1. Zr3TiN4 (I4/mmm): hybrid DFT (HSE06) electronic DOS in a window of about ±0.4 eV centered on the Fermi energy 0.330 states/eV per atom
2. PtFeO2 (R-3m), (11-20) surface, d_slab = 5.6 Å: hybrid DFT (HSE06) (remark: doubtful) electron affinity χ 4.53 eV
3. Co5Pd3 (I4/mmm): DFT (r2SCAN) elastic constant C44 100.5 GPa, largest local magnetic moment (spin contribution) 2.111 μ_B
4. Sc2Sb (P4/nmm), (101) surface, 14.7 Å film: DFT (r2SCAN) work function φ 2.75 eV